Compound  Symmetry  System  Method  Remark  Result
aqueous equilibrium [Cr(H2O)6]³⁺ + C6H5O7³⁻ ⇌ [Cr(C6H5O7)(H2O)3] + 3 H2O  -  ligand, in any protonation state: citrate  PBE0-D3(BJ)/SMD//B3LYP-D4 with 12 explicit outer waters  the same calculation in ωB97M-V/SMD missed its lab check; the method's mean absolute error on like measurements is 2.2 log units  log10 of the stability constant at 25 °C 22.5
polar orthorhombic (Pca21) ZrO$_2$ with In on 3.12% of the cation sites and Ta on 3.12% of the cation sites  -  σ = 0, single SQS configuration, Zr$_{30}$InTaO$_{64}$  GGA-PBEsol  not checked against measurements  bulk modulus (Voigt–Reuss–Hill average) 204 GPa; G$_H$ 102 GPa
Gd-doped rocksalt Al$_{0.75}$Sc$_{0.25}$N with 12.5% of the cation sites substituted  -  σ = 0, single SQS configuration, Al$_{30}$Sc$_{12}$Gd$_6$N$_{48}$  HSE06 on r2SCAN+rVV10 geometries  the same calculation in r2SCAN+rVV10 missed its lab check  energy relative to the wurtzite-type (B4) structure 225.0 meV per formula unit
aqueous-phase Ge–Ge cleavage reaction of Ge(GeH$_3$)F$_2$-GeH$_3$ (a cluster model for Ge) with HF  -  3 extra explicit H2O, [etchant] = 1 M, direct route, no adduct  B3LYP-D4/C-PCM  this method missed its lab check; ωB97M-V's barriers for Ge and SiGe are far above those from measured etch rates  free-energy increase ΔG at 25 °C between the two states identified by ωB97M-V as setting the barrier 163.1 kJ mol⁻¹
amorphous oxide of In and Zn in the atomic ratio 1:3  -  O atom (bonded to 4 Zn; 3.13 Å from the defect) at interstitial H (charge -1; as H on metal; nearest metals Zn at 1.7 Å, Zn at 1.8 Å, In at 2.7 Å, Zn at 2.7 Å and Zn at 2.9 Å)  r²SCAN  such values missed their lab check; a learned potential made the glass; usually not the lowest form at this charge  oxygen-17 quadrupolar coupling C_Q 2.30 MHz; asymmetry parameter of the nuclear quadrupole interaction 0.45
monoclinic HfO2  P21/c  interstitial Ti, charge +4, atom: Ti with 5 O at 1.83 to 1.97 Å and 2 Hf at 2.62 to 2.83 Å, part of the defect  r²SCAN  -  ground-state q$_{Bader}$(Ti) 2.13 e
one Ti adatom on unsupported graphene with one missing C atom, under 4% biaxial tension  -  -  r2SCAN+rVV10  not checked against measurements; the saddle is unconfirmed; leaving the opening costs more  penetration barrier through the sheet from the landing site 2.78 eV
Si(001)-2×1 surface without adsorbates  -  band of the Ge-Si stretch of SiH2 bonded to C and Ge (mixed with the motion of the slab's own bonds; one mode per cell) at the reacting site after the step SiH3CH3(g) → SiH2CH3* + H* (at the two atoms of one dimer (bare Si and bare Ge)), 2.4 nm² surface cell  rev-vdW-DF2  not checked against measurements; the product may have lower forms  infrared intensity I$_⊥$ (per cell, field perpendicular to the surface plane) 0.0 km/mol